Compound  Symmetry  Method  Result
Sc$_{6}$C$_{3}$P  P2$_{1}$/m  DFT (r2SCAN)  Sc 3d projected DOS at the Fermi level (states/eV per Sc atom) 0.58; C 2p projected DOS at the Fermi level (states/eV per C atom) 0.053; P 3p projected DOS at the Fermi level (states/eV per P atom) 0.043
Sc$_{4}$Zn$_{2}$Ga$_{5}$  P2/m  DFT (r2SCAN)  Sc 3d projected DOS at the Fermi level (states/eV per Sc atom) 1.13; Zn 3d projected DOS at the Fermi level (states/eV per Zn atom) 0.020; Ga 4s projected DOS at the Fermi level (states/eV per Ga atom) 0.026; Ga 4p projected DOS at the Fermi level (states/eV per Ga atom) 0.31
Nb$_{3}$Cr$_{2}$Ru  P4/mmm  DFT (r2SCAN)  Nb 4d projected DOS at the Fermi level (states/eV per Nb atom) 0.29; Cr 3d projected DOS at the Fermi level (states/eV per Cr atom) 0.59; Ru 4d projected DOS at the Fermi level (states/eV per Ru atom) 0.30
AgSnGeTe$_{3}$  P2$_{1}$/m  r2SCAN+rVV10  Te 5p projected DOS at the Fermi level (states/eV per Te atom) 0.39